{"formula": "Y2Fe3Co", "sg": "R-3m", "xc": "r²SCAN", "mean energy of a set of vacancies [eV]": 2.46}
{"formula": "orthorhombic YZn2", "sg": "Imma, orthorhombic", "xc": "r²SCAN", "mean energy of a set of vacancies [eV]": 1.76}